Calculations on decohesion at a (0001) layer of interstitial carbon atoms in Ru (#194) (C areal density 3.95 nm⁻², i.e. 1 per 4 in-plane primitive cells, uncharged cell, interlayer spacing 2.13 Å at the cut) with DFT-r2SCAN yield a cohesive stress at a rigid separation of 2.2 Å of 5.21 GPa.
Calculations on nitrogen substituting for oxygen in amorphous InGaZnO4 generated with a cooling rate of 3 K/ps (parent site O, CN = 4: Ga 1.85 Å, Zn 2.03 Å, Zn 2.07 Å, Zn 2.09 Å, Fermi level: CBM, references: ½N2, ½O2) with DFT-HSE06 (remark: a learned potential made the glass; not checked against measurements, and a related check on crystals missed; one site in one model) yield an E_f (q = +1) of 5.32 eV and an E_f (q = -1) of 3.60 eV.
Calculations on a single Cu adatom on W(110) with 0.25 ML In substituted into the top layer with RPBE (remark: the same calculation in r2SCAN+rVV10 missed its lab check on metal adatoms; the added element's arrangement is assumed) yield an adsorption energy relative to the free atom (negative = bound) of -2.966 eV.
Calculations on randomly placed O atoms on N sites in TaN (P-6m2) (2.9 per 100 lattice sites, or 6% of the N sites) with r2SCAN on PBEsol geometries yield a N(EF) of 0.064 states/(eV atom).